Formula & Space group & Theory & ε2 at 0.5 eV excluding the intraband (Drude) term & ε2 at 0.75 eV excluding the intraband (Drude) term & ε2 at 1 eV excluding the intraband (Drude) term & ε2 at 1.25 eV excluding the intraband (Drude) term & ε2 at 1.5 eV excluding the intraband (Drude) term & ε2 at 2 eV excluding the intraband (Drude) term \\
\hline
Nd2Ni2In & P4/mbm & r²SCAN & 91 & 60 & 34 & 25 & 26 & 19 \\